tetragonal CuAl₂AsSe₂ (I-4m2, #119) was studied in Boltzmann equation in r2SCAN, where its fraction of the phonon thermal conductivity carried by interband tunneling at room temperature (r2SCAN BTE) equals 1.05 %, its r2SCAN Boltzmann-transport lattice thermal conductivity anisotropy (highest/lowest direction) at room temperature equals 2.10, its minimum principal component of κph(300 K) from the BTE at the r²SCAN level equals 4.75 W m-1 K-1, its mean relative phonon linewidth at room temperature (BTE, r2SCAN) equals 1.37 % and its average lattice thermal conductivity at room temperature (r2SCAN) equals 8.24 W m-1 K-1.
Within Boltzmann equation in r2SCAN, BaMg2O3 (Immm) is found to have a fraction of the phonon thermal conductivity carried by interband tunneling at room temperature (r2SCAN BTE) of 4.06 %, a r2SCAN Boltzmann-transport lattice thermal conductivity anisotropy (highest/lowest direction) at room temperature of 1.41, a minimum principal component of κph(300 K) from the BTE at the r²SCAN level of 7.90 W m-1 K-1, a mean relative phonon linewidth at room temperature (BTE, r2SCAN) of 1.84 % and an average lattice thermal conductivity at room temperature from the Boltzmann transport equation with r2SCAN of 9.53 W m-1 K-1.
Within Boltzmann equation in r2SCAN, trigonal Mg₂VO₃ (P-3m1, #164) is found to have a fraction of the phonon thermal conductivity carried by interband tunneling at room temperature (r2SCAN BTE) of 0.83 % and a mean relative phonon linewidth at room temperature (BTE, r2SCAN) of 0.57 %.
Within Boltzmann equation in r2SCAN, monoclinic CuGaTeS (Cc, #9) is found to have a fraction of the phonon thermal conductivity carried by interband tunneling at room temperature (r2SCAN BTE) of 0.98 %, a r2SCAN Boltzmann-transport lattice thermal conductivity anisotropy (highest/lowest direction) at room temperature of 1.30, a minimum principal component of κph(300 K) from the BTE at the r²SCAN level of 7.03 W m-1 K-1, a mean relative phonon linewidth at room temperature (BTE, r2SCAN) of 1.90 % and an average lattice thermal conductivity at room temperature (r2SCAN) of 8.12 W m-1 K-1.